Simulation summary

reaction Ru(tmm)(CO)3* + O* → Ru(CO)3* + CH2C(CH2)CH2O* on Ru(10-11), tmm: trimethylenemethane; r²SCAN+rVV10//rev-vdW-DF2 (remark: this method puts whole depositions too far uphill; a ligand is bound by another atom than usual); ΔEr (each adsorbed species calculated separately) 0.49 eV
surface reaction SiH2N(C(CH3)(NCH3))(CH3)(ads) → SiHN(C(CH3)(NCH3))(CH3)(ads) + H(ads) on CoSi2(110) (Co/Si termination); r²SCAN+rVV10//rev-vdW-DF2 (remark: not checked against measurements); ΔEr (each adsorbed species calculated separately) 0.06 eV
elementary step SiICH3* → CH3* + SiI* on Ti5Si3(0001) with mixed Si/Ti termination; RPBE//rev-vdW-DF2 (remark: not checked against measurements; the program warned about an electronic state); ΔEr (each adsorbed species calculated separately) -0.09 eV
hydrogenated amorphous silicon carbide (SiC:H) with 42% H (modelled as Si40C44H60), reaction Si-Si + H2S → Si-SH + H-Si of one molecule with one Si-Si bond, at one 2.31 Å bond picked as typical, with the attacked Si bonded to 1 H, 2 C and 1 Si, and the leaving Si to 2 C and 2 Si at angles of 103°, 113° and 114° to the bond; r²SCAN on r²SCAN+rVV10 geometries (remark: the same calculation in r2SCAN+rVV10 missed its lab check on reaction energies; the glass is a bond-switching model); energy of the product minus that of the free molecule plus the empty glass 1.38 eV
surface reaction CH3I* → CH3* + I* over θ-CuAl2(101) (Al/Cu termination); RPBE//rev-vdW-DF2 (remark: not checked against measurements); ΔEr (each adsorbed species calculated separately) -1.56 eV
cleavage of hydrogen from surface-bound CH3CH2CH3, with CH3CHCH3 and H both staying adsorbed, on Ni2Al3(10-11) terminated by aluminum; rev-vdW-DF2 (remark: not checked against measurements); ΔEr (each adsorbed species calculated separately) -0.41 eV
SiO2(101) (α-cristobalite, 4.9 single silanols/nm²), reaction O-SiH2(NHtBu)* + iPrOH → O-SiH2(OiPr)* + tBuNH2 (co-reactant's ligand exchange; following O-H* + SiH2(NHtBu)2 → O-SiH2(NHtBu)* + tBuNH2; the grafted Si is bonded to one O of the surface), in-plane supercell area of 1.63 nm²; rev-vdW-DF2//r²SCAN+rVV10 (remark: not checked against measurements; the by-product is still bonded); reaction energy from isolated reactants to adsorbed products (before desorption) -0.27 eV; desorption energy E_des of the gaseous product 0.13 eV
reaction HfCpCl3* → Hf(cyclo[CCHCHCHCH])Cl3* + H* on Hf/N-terminated HfN(100); rev-vdW-DF2 (remark: this method puts whole depositions too far uphill); ΔEr (each adsorbed species calculated separately) -0.67 eV
Na2Si2O5 in the amorphous state, reaction Na-O + HF → Na-F + H-O of one molecule with one Na-O bond, at one 2.39 Å bond picked as typical, with the attacked Na bonded to 4 O, and the leaving O to 1 Si and 5 Na at angles of 80°, 81°, 105°, 117° and 155° to the bond; r²SCAN+rVV10 (remark: this method missed its lab check on reaction energies; a learned potential made the glass; other bonds change too; the search is unsure in glasses with a metal; the molecule falls apart with no barrier); energy of the product minus that of the free molecule plus the empty glass -1.03 eV
reaction HCOOH* → COOH* + H* on Ir(211) precovered with 1.6 hfac per nm², 1.82 nm² cell, hfac: hexafluoroacetylacetonate; optB88-vdW//rev-vdW-DF2 (remark: not checked against measurements); ΔEr (each adsorbed species calculated separately) -0.76 eV
SiH2I2(ads) → SiH2I(ads) + I(ads) over I-precovered (5.1 per nm²) Ru/Si-terminated RuSi(110) of the CsCl type, in-plane cell area 0.97 nm²; r²SCAN+rVV10//rev-vdW-DF2 (remark: not checked against measurements); ΔEr (each adsorbed species calculated separately) -0.35 eV
hydroxylated α-Al2O3(0001), with 15.3 bridging OH per nm², reaction O-H* + Ge(OMe)4 → O-Ge(OMe)3* + MeOH (first ligand exchange), 1.37 nm² cell; rev-vdW-DF2//r²SCAN+rVV10 (remark: not checked against measurements); overall reaction energy ΔE (isolated reactants → isolated products) -0.52 eV; ΔE from infinitely separated reactants to infinitely separated products for the best of the sites tested -0.77 eV; reaction energy from isolated reactants to adsorbed products (before desorption) -1.22 eV; desorption energy E_des of the gaseous product 0.70 eV
GeSe2 in the amorphous state, reaction Se-Se + H2S → Se-SH + H-Se of one molecule with one Se-Se bond, mean from a sample of 3 typical bonds; PBE0-D3(BJ) on r²SCAN+rVV10 geometries (remark: the same calculation in r2SCAN+rVV10 missed its lab check on reaction energies; a learned potential made the glass; many such bonds gave no path); energy of the product minus that of the free molecule plus the empty glass 0.11 eV
dissociation of adsorbed Al(N(CH3)2)Br into adsorbed AlBr and adsorbed N(CH3)2 on Al-terminated D023-ZrAl3(110); optB88-vdW//rev-vdW-DF2 (remark: this method puts whole depositions too far uphill); ΔEr (each adsorbed species calculated separately) 0.20 eV
dissociation of adsorbed SiH3CH3 into adsorbed SiH2CH3 and H on Cl-covered, Si-terminated tetragonal WSi2(112) (8.0 Cl nm⁻²), in-plane cell area 1.24 nm²; RPBE//rev-vdW-DF2 (remark: not checked against measurements; the surface itself rearranges; the layer rearranges into a lower form than its reference; the layer rearranges into a higher form than its reference, and a lower one may exist; the layer has a lower arrangement that the search missed; may include a further rebuilding of the surface); ΔEr (each adsorbed species calculated separately) 0.96 eV
bond-breaking step that turns adsorbed CHOH into adsorbed HCO plus hydrogen adatom on Al/Ru-terminated RuAl(110); r²SCAN+rVV10//rev-vdW-DF2 (remark: not checked against measurements; the slab's lower magnetic state isn't used); ΔEr (each adsorbed species calculated separately) -1.01 eV